Ir2NiAgAl4 (Cmmm); r2SCAN; electron-phonon coupling constant λ 0.344; electrons' mean free path at 300 K 10.43 nm
TaV3Mo4 (Pmmm); r2SCAN; electron-phonon coupling constant λ 0.337; electrons' mean free path at 300 K 10.63 nm
NbMo (Amm2); r2SCAN; electron-phonon coupling constant λ 0.326; electrons' mean free path at 300 K 12.41 nm
PdAg (Fd-3m); PBEsol; electron-phonon coupling constant λ 0.109; electrons' mean free path at 300 K 28.82 nm
V2AlC MAX phase (P63/mmc), -1.5% biaxial strain in the (10-10) plane, other dimensions held; r2SCAN; electron-phonon coupling constant λ 0.308; electrons' mean free path at 300 K 7.771 nm
PtAg3 (Pm-3m); r2SCAN; electron-phonon coupling constant λ 0.123; electrons' mean free path at 300 K 42.73 nm
HfTi2Au2NiAl3 (Amm2); PBEsol (remark: doubtful); electron-phonon coupling constant λ 0.493; electrons' mean free path at 300 K 2.057 nm
MgScInGa (Pmmm); r2SCAN; electron-phonon coupling constant λ 0.210; electrons' mean free path at 300 K 17.48 nm
Ba2PtZn (Amm2), on the lattice of Sr2PtZn; PBEsol; electron-phonon coupling constant λ 0.567; electrons' mean free path at 300 K 3.419 nm
HfRh2Zn (Fm-3m), in the HfAu2Zn lattice; PBEsol; electron-phonon coupling constant λ 0.201; electrons' mean free path at 300 K 14.09 nm
YZn2AlSi (Imm2); r2SCAN; electron-phonon coupling constant λ 0.294; electrons' mean free path at 300 K 8.750 nm
TaWMo (Amm2); PBEsol; electron-phonon coupling constant λ 0.215; electrons' mean free path at 300 K 20.57 nm
Cu7Ga (Fm-3m), in the Cu7Si lattice; r2SCAN; electron-phonon coupling constant λ 0.179; electrons' mean free path at 300 K 25.57 nm
Zr3Ga (Pm-3m), on the lattice of Zr3Sn; PBEsol (remark: doubtful: two programs disagree under PBEsol); electron-phonon coupling constant λ 0.456
vanadium monohydride (Cccm), in the TaH lattice; r2SCAN; electron-phonon coupling constant λ 0.562; electrons' mean free path at 300 K 3.345 nm
La2Cu3Ge (Pmm2), in the La2Zn3Ge lattice; PBEsol; electron-phonon coupling constant λ 0.579; electrons' mean free path at 300 K 3.745 nm
VW3 (Immm); r2SCAN; electron-phonon coupling constant λ 0.175; electrons' mean free path at 300 K 24.22 nm
LiRuGa2 (Fm-3m); PBEsol; electron-phonon coupling constant λ 0.676; electrons' mean free path at 300 K 5.030 nm
strontium monosilicide (Pnma); r2SCAN (remark: doubtful); electron-phonon coupling constant λ 0.137; electrons' mean free path at 300 K 14.76 nm
Y2NiCu (Amm2); r2SCAN; electron-phonon coupling constant λ 0.315; electrons' mean free path at 300 K 6.617 nm
NbLiCu4 (F-43m), on the lattice of NbPdCu4; PBEsol; electron-phonon coupling constant λ 0.380; electrons' mean free path at 300 K 3.507 nm
TaGeSi (Fdd2), in the MoGeSi lattice; PBEsol; electron-phonon coupling constant λ 0.373; electrons' mean free path at 300 K 8.448 nm
rock-salt titanium nitride (Fm-3m), sheared by +1.2% between the [001] and [110] axes; r2SCAN; electron-phonon coupling constant λ 0.755; electrons' mean free path at 300 K 3.766 nm
Ti3MoCN (Imm2); r2SCAN; electron-phonon coupling constant λ 0.393; electrons' mean free path at 300 K 4.336 nm
NbW2Mo (Fm-3m); r2SCAN (remark: doubtful: two programs disagree under PBEsol); electron-phonon coupling constant λ 0.252
Mg6ZnAl (Pm-3); r2SCAN; electron-phonon coupling constant λ 0.342; electrons' mean free path at 300 K 12.45 nm
HfTaCN (Pmma), in the HfZrCN lattice; PBEsol; electron-phonon coupling constant λ 0.599; electrons' mean free path at 300 K 4.727 nm
Ca3InO (Pm-3m); PBEsol (remark: doubtful: two programs disagree under PBEsol); electron-phonon coupling constant λ 0.674
NbMoSi4 (C2/m); r2SCAN; electron-phonon coupling constant λ 0.272; electrons' mean free path at 300 K 10.54 nm
IrCuAl2 (Fm-3m); r2SCAN; electron-phonon coupling constant λ 0.593; electrons' mean free path at 300 K 9.787 nm
WMoAl2 (Pm), in the WMoNi2 lattice; r2SCAN; electron-phonon coupling constant λ 0.381; electrons' mean free path at 300 K 9.072 nm
W2Nb (Cmmm); r2SCAN; electron-phonon coupling constant λ 0.202; electrons' mean free path at 300 K 22.19 nm